Simulation summary

crystal; case; theory; remark; E(substitutional S) − E(most stable S state there) [eV]; excess energy of the S_Rh–V_Rh defect complex over the most favorable S state there [eV]; excess energy of interstitial or interstitialcy S over the most favorable S state there [eV]
S diffusion along the Rh(111)/Al-terminated α-Al2O3(0001) coincidence interface; near-coincidence 3:1 cell, rotated through 30°, Al2O3 layer under -2.2% and -2.2% in-plane strain; PBEsol; "the same calculation in r2SCAN missed its lab check; an idealized interface; the cell's two interfaces act on each other across the thin layer"; 0.00; 0.55; 1.61